According to optB86b-vdW, Bi1 Cu2 In1 (space group Pmmn) (remark: doubtful: it includes the strain energy of another functional's geometry) has a formation energy of 0.1 eV per atom.

According to HSE12s, PtGe₂ (platinum digermanide) (space group Fm3̄m) has a calculated band gap of 0.0 eV. Measurements on PtGe2 (Pnnm) find a band gap of 0 eV (metallic, no gap).

According to HSE06 hybrid DFT, Bi2 Mg2 Sr1 (space group I4/mmm) ((001) biaxial strain, ε = -1%) has a strain normal to the (001) plane of 0.467 %.

According to r2SCAN+rVV10, Al2 O6 Pb1 Zr1 (space group P3̄m1) has a calculated smallest direct gap of 1.485 eV.

At the SevenNet-l3i5 (machine-learned potential) level, GaAl3BSb5 (space group R3m) shows an elastic constant C44 of 17.26 GPa, a Poisson's ratio (Hill average) of 0.343, a Vickers hardness (empirical estimate) of 2.974 GPa, a longitudinal speed of sound in a polycrystal of 4.209 km/s, a transverse speed of sound in a polycrystal of 2.059 km/s and an elastic Debye temperature of 228.0 K.

At the optPBE-vdW level, Cu1 Hf1 Mg1 Zn1 (space group F4̄3m) shows an elastic Debye temperature of 313.3 K.

At the HSE06 hybrid DFT level, MoTaNb2C2 (space group P3m1) shows a density of states within about 0.2 eV of the Fermi level of 0.277 states/eV per atom.

At the OFR2 level, Ca2 Pd1 Pt1 (space group Fm3̄m) shows a formation energy of -0.7 eV per atom.

According to N12, Ag1 Cu1 Sc2 (space group Cmcm) has a density of states within about 0.2 eV of the Fermi level of 0.783 states/eV per atom.

According to DFT-LDA, C6 Ti3 W1 Zr2 (space group P4/mmm) has a density of states within about 0.4 eV of the Fermi level of 0.300 states/eV per atom.

At the N12 level, SrSiF6 (space group Fm-3m) shows a mean electronic relative permittivity of 1.730, a long-wavelength refractive index (mean over directions) of 1.315 and a birefringence (extraordinary less ordinary index) of 0.000.

According to DFT (PBEsol), Ag1 B1 Hg2 S2 Se2 (space group Pmn2₁) has a lattice constant a of 7.921 Å, a lattice constant b of 6.751 Å, a lattice constant c of 6.513 Å, a density of 7.074 g/cm³ and a mean distance to the nearest neighbour of 2.183 Å.

According to HSE06 hybrid DFT, Mg2 O6 Ti1 Zr1 (space group C2/m) has a calculated band gap of 3.9 eV.

According to RPA@r2SCAN, B2 Hf1 Re1 (space group Amm2) has a formation energy of -0.6 eV per atom.

At the HSE06 hybrid DFT level, YCuSSe (space group P3m1) shows a calculated band gap of 2.2 eV.

At the r2SCAN+D3(BJ) level, La2 S1 Sb1 (space group C2/m) shows a calculated band gap of 0.0 eV.

At the PET-MAD-S 1.6 (machine-learned potential) level, A15 V3Sn (space group Pm-3n) (-1.5% uniaxial strain along [110], other dimensions held) shows a lowest optical phonon at the zone centre (negative if imaginary) of 81.25 cm⁻¹.

According to vdW-DF-cx, ordered In₀.₅Ga₀.₅As (space group R3̄m) (remark: doubtful: it includes the strain energy of another functional's geometry) has a formation energy of -0.1 eV per atom.

According to PBEsol+U+D3(BJ)-ATM, LuScCu2O2Te2 (space group P4mm) (on the lattice of LuScCu2O2Se2) (remark: without LO-TO splitting) has a highest zone-center phonon of 581 cm⁻¹.

At the HSE06 hybrid DFT level, Al1 Au2 Ti1 (space group P4/mmm) shows a calculated band gap of 0.0 eV.

According to DFT (PBEsol), YCoZnAl2 (space group I4mm) has a formation energy of -0.4 eV per atom.

At the DFT (PBEsol) level, Hg2 S2 Te3 Zn3 (space group R3m) ([11̄00], [112̄0] shear strain component = +1.5%) shows an energy relative to the unstrained cell of 0.280 meV/atom and a shear stress of 0.264 GPa.

At the DFT-LDA level, Cl4 K1 Rb2 Tl1 (space group P2/m) (remark: doubtful) shows a hole mass (harmonic mean over directions) of 1.407 m_e.

According to HSE06+BSE, Ba1 Hf2 O6 Sr1 (space group Imm2) has a binding energy of the lowest direct exciton of 0.505 eV and a refractive index at 589 nm with excitons of 2.155.

At the HSE06 hybrid DFT level, Au2 K1 Rb1 S1 Se1 (space group Amm2) shows a calculated smallest direct gap of 3.103 eV.

According to DFT (PBEsol), K1 P2 Rb1 Zn2 (space group P3̄m1) (remark: doubtful) has a mean electronic relative permittivity of 8.040 and a long-wavelength refractive index (mean over directions) of 2.836.

According to DFT (PBEsol), Co1 Pt2 (space group Immm) has a lowest optical phonon at the zone centre (negative if imaginary) of 105.3 cm⁻¹.

According to DFT (PBEsol), Co2 Ge1 La2 Si1 (space group P4mm) has a bulk modulus of 65 GPa.

According to WC+SOC, LaSc2S3 (space group P-3m1) has a calculated band gap of 0.0 eV.

At the DFT (PBEsol) level, K2MgGeS4 (space group I-42m) shows a shear modulus (Hill average) of 15.64 GPa, a Young's modulus (Hill average) of 39.53 GPa, an elastic constant C11 of 51.07 GPa, an elastic constant C12 of 11.74 GPa, an elastic constant C13 of 10.01 GPa and an elastic constant C33 of 93.17 GPa.

At the HSE06+D3(BJ) level, ordered ReS₁.₅Se₀.₅ (space group Pm) shows a formation energy of -0.5 eV per atom.

At the r2SCAN meta-GGA level, NbZr4TiN6 (space group P4mm) shows a formation energy of -1.8 eV per atom.